GGA-PBEsol predicts that InAgAt₄ in I-4, no. 82 (biaxial ε∥ = -1.6%, (001) plane) has a strain energy Es of 0.667 meV atom⁻¹ and an average in-plane normal stress (+ tensile, − compressive) of -0.171 GPa.

CHGNet 0.3.0+D3(BJ) (machine-learned potential) predicts that TiLa₂MgO₆ in C2/m, no. 12 (uniaxial [001] strain of +1.2%) has a strain energy Es of 1.029 meV atom⁻¹ and a uniaxial normal stress (compression negative) of 2.309 GPa.

optB88-vdW predicts that Mg3BN3 in P4/mmm (-0.8% biaxial strain in the (001) plane) has a strain energy Es of 1.262 meV atom⁻¹ and an average in-plane normal stress (+ tensile, − compressive) of -2.376 GPa.

r2SCAN meta-GGA predicts that HfRb₂Br₄I₂ in C2/m, no. 12 (uniaxial [010] strain of -2.4%) has a strain energy Es of 1.290 meV atom⁻¹ and a uniaxial normal stress (compression negative) of -0.477 GPa.